Calculated properties

Formula & System & Functional & Remark & Shortest edge of the pseudocubic cell [Å] & Middle edge of the pseudocubic cell [Å] & Longest edge of the pseudocubic cell [Å] \\
\hline
antipolar orthorhombic Pbca HfO2 with a magnesium cation fraction of 3.12% and a compensating oxygen-vacancy concentration of 1.56% of O sites & in-plane cell vectors of the polar phase's (111) plane scaled by +1% biaxial strain, own orientation of lowest energy, one special quasi-random Hf31MgO63 cell & r2SCAN meta-GGA & not checked against measurements & 5.038 & 5.088 & 5.259 \\
tetragonal (P42/nmc) HfO2 with Ba on 6.25% of the cation sites and compensating vacancies on 3.12% of the O sites & clamped to the polar phase's (001) plane at 0% biaxial strain, in its own lowest orientation, one quasi-random Hf30Ba2O62 cell & DFT-LDA & not checked against measurements; the tetragonal cell is distorted, and is tetragonal only on average & 4.973 & 5.060 & 5.226 \\